First-principles data

Q: What does ωB97M-V//ωB97X-D3(BJ) give for the gas-phase dissociative electron attachment e⁻ + GeCpMe3 → GeCpMe2⁻ + CH3 (remark: not checked against measurements)?
A: The thermochemical onset at 0 K is 1.64 eV.